Simulation summary

We ran HSE06 on potassium thorium selenide (KTh2Se6) (space group Immm, No. 71) and found that its V/N is 29 Å³ per atom.